{"compound": "zircon (ZrSiO₄)", "system": "Ru on the Zr site (RuZr)", "method": "r²SCAN", "r_min(Ru–O), charge state q = +2 [Å]": 1.96, "Δr(Ru) from the lattice site, q = +2 [Å]": 0.15, "r_min(Ru–O), charge state q = +1 [Å]": 1.99, "Δr(Ru) from the lattice site, q = +1 [Å]": 0.29, "r_min(Ru–O), charge state q = -4 [Å]": 2.10, "Δr(Ru) from the lattice site, q = -4 [Å]": 0.74}